Relaxed structures from a DFT study of tricarbonyl(1,3-cyclohexadiene)ruthenium adsorbed on 4H-SiC(0001), with one OH on each top Si atom

They can include metastable forms and reference structures, such as a clean host or a free molecule. Learned potentials proposed many of the starting structures, and made any amorphous part.

A slab (C57H32O15RuSi48), relaxed in r2SCAN+rVV10 with the first 36 atoms held:
153
Lattice="10.6518 0 0 -5.3259 9.2248 0 0 0 32" pbc="T T F"
H 0 0 5
H 5.326 0 5
H 2.663 1.538 5
H 7.989 1.538 5
H 0 3.075 5
H 5.326 3.075 5
H -2.663 4.613 5
H 2.663 4.613 5
H 0 6.15 5
H 5.326 6.15 5
H -2.663 7.688 5
H 2.663 7.688 5
C 0 0 6.098
C 5.326 0 6.098
C 2.663 1.537 6.098
C 7.989 1.537 6.098
C 0 3.075 6.098
C 5.326 3.075 6.098
C -2.663 4.612 6.098
C 2.663 4.612 6.098
C 0 6.15 6.098
C 5.326 6.15 6.098
C -2.663 7.687 6.098
C 2.663 7.687 6.098
Si 3.551 0 6.729
Si 8.877 0 6.729
Si 0.888 1.537 6.729
Si 6.213 1.537 6.729
Si -1.775 3.075 6.729
Si 3.551 3.075 6.729
Si 0.888 4.612 6.729
Si 6.213 4.612 6.729
Si -1.775 6.15 6.729
Si 3.551 6.15 6.729
Si -4.438 7.687 6.729
Si 0.888 7.687 6.729
C 3.551 0.001 8.617
C 8.877 0.001 8.617
C 0.888 1.536 8.617
C 6.214 1.536 8.617
C -1.775 3.076 8.617
C 3.551 3.076 8.617
C 0.888 4.611 8.617
C 6.213 4.611 8.617
C -1.775 6.151 8.617
C 3.551 6.151 8.616
C -4.438 7.686 8.617
C 0.888 7.686 8.617
Si 2.664 1.539 9.246
Si 7.989 1.539 9.247
Si 0 3.073 9.246
Si 5.326 3.072 9.246
Si -2.663 4.613 9.246
Si 2.663 4.614 9.245
Si 0 6.148 9.246
Si 5.326 6.148 9.246
Si -2.663 7.689 9.246
Si 2.663 7.689 9.246
Si -5.326 9.223 9.246
Si 0 9.223 9.247
C 2.664 1.541 11.129
C 7.989 1.542 11.13
C 0.001 3.07 11.129
C 5.326 3.069 11.13
C -2.663 4.616 11.13
C 2.663 4.617 11.128
C 0 6.145 11.13
C 5.326 6.145 11.129
C -2.663 7.691 11.13
C 2.663 7.692 11.128
C 0 9.22 11.13
C 5.326 9.221 11.129
Si 1.775 0.006 11.764
Si 7.101 0.006 11.765
Si 4.439 1.53 11.766
Si 9.764 1.531 11.765
Si 1.776 3.081 11.763
Si 7.101 3.081 11.767
Si -0.887 4.605 11.764
Si 4.438 4.605 11.762
Si -3.551 6.155 11.763
Si 1.776 6.156 11.764
Si -0.887 7.681 11.766
Si 4.438 7.682 11.762
C 1.78 0.017 13.656
C 7.106 0.017 13.654
C 4.445 1.519 13.659
C 9.77 1.522 13.658
C 1.782 3.091 13.653
C 7.106 3.093 13.661
C -0.881 4.594 13.654
C 4.443 4.594 13.652
C -3.546 6.166 13.655
C 1.781 6.167 13.656
C -0.884 7.669 13.66
C 4.443 7.673 13.652
Si 2.675 1.557 14.265
Si 8.001 1.556 14.268
Si 0.015 3.055 14.266
Si 5.337 3.056 14.268
Si -2.649 4.633 14.263
Si 2.675 4.632 14.262
Si 0.013 6.129 14.266
Si 5.335 6.131 14.254
Si -2.654 7.707 14.264
Si 2.675 7.708 14.265
Si -5.314 9.207 14.264
Si 0.013 9.203 14.271
O 2.775 1.632 15.914
O 8.11 1.624 15.913
O 0.156 2.993 15.909
O 5.419 2.977 15.921
O -2.525 4.717 15.91
O 2.785 4.712 15.912
O 5.411 6.049 15.903
O 0.116 6.055 15.914
O -2.577 7.777 15.913
O 2.781 7.784 15.913
O -5.21 9.129 15.915
O 0.14 9.133 15.916
H 1.981 2.019 16.319
H 7.308 1.962 16.34
H 4.623 2.577 16.307
H 1.982 5.066 16.326
H 7.373 5.14 16.348
H -0.683 5.686 16.323
H 4.59 5.697 16.287
H 1.982 8.15 16.325
H -3.346 8.222 16.302
H 4.62 8.814 16.326
H -0.632 2.691 16.386
H -0.622 8.746 16.374
H 5.778 4.455 17.98
H 5.94 6.989 18.05
O -1.301 3.152 18.514
O -0.964 7.736 18.55
C -1.84 4.083 18.915
C 5.876 4.991 18.918
C -1.643 6.897 18.94
C 5.963 6.404 18.961
Ru -2.79 5.553 19.68
H 6.166 3.257 20.149
C 6.068 4.338 20.18
C 6.229 6.956 20.256
H -4.191 8.016 20.286
H 4.337 4.572 21.412
C 5.386 4.889 21.414
C -2.04 5.484 21.429
C 5.485 6.421 21.461
H 4.485 6.87 21.488
H 5.837 4.446 22.304
H 5.991 6.748 22.371
O -1.663 5.446 22.51

A slab (C57H32O15RuSi48), relaxed in r2SCAN+rVV10 with the first 36 atoms held:
153
Lattice="10.6518 0 0 -5.3259 9.2248 0 0 0 32" pbc="T T F"
H 0 0 5
H 5.326 0 5
H 2.663 1.538 5
H 7.989 1.538 5
H 0 3.075 5
H 5.326 3.075 5
H -2.663 4.613 5
H 2.663 4.613 5
H 0 6.15 5
H 5.326 6.15 5
H -2.663 7.688 5
H 2.663 7.688 5
C 0 0 6.098
C 5.326 0 6.098
C 2.663 1.537 6.098
C 7.989 1.537 6.098
C 0 3.075 6.098
C 5.326 3.075 6.098
C -2.663 4.612 6.098
C 2.663 4.612 6.098
C 0 6.15 6.098
C 5.326 6.15 6.098
C -2.663 7.687 6.098
C 2.663 7.687 6.098
Si 3.551 0 6.729
Si 8.877 0 6.729
Si 0.888 1.537 6.729
Si 6.213 1.537 6.729
Si -1.775 3.075 6.729
Si 3.551 3.075 6.729
Si 0.888 4.612 6.729
Si 6.213 4.612 6.729
Si -1.775 6.15 6.729
Si 3.551 6.15 6.729
Si -4.438 7.687 6.729
Si 0.888 7.687 6.729
C 3.551 0.001 8.617
C 8.877 0.001 8.617
C 0.888 1.536 8.617
C 6.214 1.536 8.617
C -1.775 3.076 8.617
C 3.551 3.076 8.617
C 0.888 4.611 8.617
C 6.214 4.611 8.617
C -1.775 6.151 8.617
C 3.551 6.151 8.617
C -4.438 7.686 8.617
C 0.888 7.686 8.617
Si 2.663 1.538 9.246
Si 7.989 1.539 9.246
Si 0 3.073 9.245
Si 5.326 3.074 9.246
Si -2.663 4.614 9.246
Si 2.664 4.614 9.245
Si 0 6.148 9.246
Si 5.326 6.148 9.247
Si -2.663 7.689 9.247
Si 2.664 7.689 9.246
Si -5.325 9.223 9.247
Si 0.001 9.223 9.246
C 2.664 1.541 11.129
C 7.989 1.542 11.129
C 0 3.07 11.128
C 5.326 3.071 11.13
C -2.663 4.617 11.129
C 2.664 4.618 11.128
C 0 6.145 11.129
C 5.327 6.145 11.13
C -2.663 7.692 11.13
C 2.664 7.692 11.13
C 0.001 9.22 11.129
C 5.327 9.22 11.131
Si 1.776 0.006 11.766
Si 7.102 0.006 11.765
Si 4.44 1.53 11.763
Si 9.764 1.53 11.764
Si 1.776 3.082 11.759
Si 7.102 3.081 11.764
Si -0.887 4.606 11.764
Si 4.439 4.606 11.765
Si -3.55 6.156 11.765
Si 1.776 6.157 11.763
Si -0.887 7.681 11.764
Si 4.439 7.68 11.766
C 1.78 3.093 13.646
C 1.782 0.018 13.661
C 7.107 0.017 13.658
C 4.446 1.519 13.654
C 9.769 1.519 13.656
C 7.107 3.092 13.655
C -0.882 4.595 13.655
C 4.443 4.596 13.659
C -3.545 6.166 13.656
C 1.78 6.168 13.653
C -0.882 7.669 13.656
C 4.445 7.669 13.658
Si 2.676 1.563 14.258
Si 8.001 1.558 14.267
Si 0.014 3.055 14.258
Si 5.339 3.055 14.263
Si -2.65 4.631 14.267
Si 2.672 4.632 14.262
Si 0.012 6.129 14.266
Si 5.339 6.129 14.271
Si -2.65 7.705 14.265
Si 2.676 7.706 14.265
Si -5.314 9.205 14.268
Si 0.011 9.204 14.266
O 8.098 1.635 15.916
O 2.777 1.668 15.904
O 0.132 2.982 15.904
O 5.446 2.979 15.912
O -2.539 4.696 15.913
O 2.754 4.698 15.91
O 0.129 6.061 15.913
O 5.472 6.063 15.915
O -2.531 7.779 15.914
O 2.783 7.782 15.914
O -5.229 9.121 15.92
O 0.095 9.115 15.918
H 7.306 2.022 16.322
H 2.03 2.139 16.308
H -0.677 2.668 16.337
H 4.63 2.654 16.323
H 1.961 5.092 16.309
H 7.318 5.054 16.338
H -3.344 8.086 16.344
H 1.985 8.145 16.329
H -0.672 8.654 16.295
H 4.623 8.734 16.31
H -0.638 5.662 16.352
H 4.709 5.69 16.381
H 1.285 0.695 17.93
H 3.815 0.899 17.97
O 4.472 4.68 18.529
O -0.003 4.359 18.597
C 1.831 0.779 18.863
C 3.243 0.885 18.889
C 3.674 3.955 18.924
C 0.904 3.754 18.955
Ru 2.376 2.757 19.66
C 1.194 0.932 20.138
H 0.111 1.016 20.125
C 3.811 1.129 20.18
H 4.868 1.378 20.199
C 1.773 0.231 21.349
H -3.853 8.402 21.326
C 3.304 0.353 21.377
C 2.329 3.451 21.433
H -1.557 8.585 21.378
H 1.336 0.655 22.254
H 3.636 0.847 22.293
O 2.309 3.794 22.526
